DFT results

We ran rVV10 on rhombohedral CAl₄Cl₆O (R3m) and found that its calculated smallest direct gap is 2.439 eV.

When rhombohedral indium gold sulfide (InAuS) (R-3m) is calculated with PET-OMat-S (machine-learned potential), the elastic constant C44 is 3.92 GPa, the Poisson's ratio (Hill average) is 0.409, the longitudinal speed of sound in a polycrystal is 2.213 km/s, the transverse speed of sound in a polycrystal is 0.870 km/s and the elastic Debye temperature is 98.73 K.

When orthorhombic Mg₈SeTe₇ (Fmm2) (+0.75% (100) biaxial strain) is calculated with hybrid DFT (HSE06), the electron effective mass is 0.19 electron masses.

When rhombohedral niobium molybdenum gallium germanide (Nb₃Mo₃GaGe) (R3) (using the Nb₃Mo₃SnGe cell parameters) is calculated with r2SCAN+rVV10, the calculated band gap is 0.00 eV.